Simulation summary

r2SCAN+rVV10 gives InAgTeSe (I212121, No. 24) a mean Bader charge on silver atoms of 0.24 e, a mean Bader charge on indium atoms of 0.98 e, a mean Bader charge on tellurium atoms of -0.48 e and a mean Bader charge on selenium atoms of -0.74 e. r2SCAN+rVV10 gives PaBiS4 (C2/m, No. 12) a mean Bader charge on bismuth atoms of 1.39 e, a mean Bader charge on protactinium atoms of 2.33 e and a mean Bader charge on sulfur atoms of -0.93 e.